DFT results

1. CsAgO in #139, initial symmetry I4/m: SevenNet-l3i5 (machine-learned potential) structural energy difference relative to the I4/mmm form 0.00 meV atom⁻¹
2. TiSi3O8 in #65, biaxially strained by -2.4% in the (100) plane: LDA conduction-band effective mass 1.58 m0
3. CdZn3S4 in Cm, at 12 GPa: PBE atomic volume 18.8 Å3/atom
4. Y5LuTa2O14 in #12, in the LaY5Ta2O14 lattice: PBE hole eff. mass (directional harmonic avg.) 2.096 m0
5. GaAlNAs in #26: PBEsol N(E) within ~0.2 eV of E_F 0.020 states/eV per atom
6. berlinite-type gallium(III) phosphate, biaxially strained by +3.6% in the (0001) plane: LDA (remark: doubtful) hole eff. mass (directional harmonic avg.) 5.189 m0
7. BiSbSeTe2 in #160, +1.5% biaxial strain in (0001), no Poisson relaxation: PBE+D3(BJ) lowest ω_opt(Γ) (< 0 if imaginary) 42.63 cm⁻¹
8. CrTaC2 in R-3m, spins ferromagnetic: r²SCAN magnetic moment per atom 0.59 μB per atom
9. Si5GeP8 in #6, +3% biaxial strain in (010), no Poisson relaxation: PBE N(E) within ~0.4 eV of E_F 0.168 states/eV per atom, E_strain 15.45 meV atom⁻¹, average in-plane normal stress (+ tensile, − compressive) 3.712 GPa
10. elemental silicon-I: HSE03 calculated E_gap 1.01 eV [observed: band gap 1.12 eV (adamantine, 300 K)]
11. Hf2ZrTiO8 in C222, +1.5% biaxial strain in the (001) plane: PBEsol (remark: doubtful) hole eff. mass (directional harmonic avg.) 2.247 m0
12. AlB2-type vanadium diboride: MACE-MPA-0 (machine-learned potential) lowest ω_opt(Γ) (< 0 if imaginary) 443.9 cm⁻¹
13. TiO2 in P42/nmc, on the lattice of HfO2: LDA conduction-band effective mass 0.66 m0 [observed: unstrained TiO2 (anatase, I41/amd): electron mass 1 m_e (smallest effective mass, slightly oxygen-deficient)]
14. RbFePBr in #9: PBE (remark: doubtful) N(E) within ~0.2 eV of E_F 0.697 states/eV per atom, VRH shear modulus G 7.59 GPa, Young's modulus (Voigt–Reuss–Hill average) 19.88 GPa, Voigt-Reuss-Hill Poisson ratio ν_VRH 0.309, polycrystalline P-wave velocity 2.774 km/s, aggregate shear-wave velocity V_S 1.458 km/s
15. MgPbO2 in #99: rev-vdW-DF2 conduction-band effective mass 0.57 m0
16. La4Fe3Sn8 in #25: PBE calculated band gap on the k-point mesh, which may exceed the true gap (0 if below 0.1 eV) 0.00 eV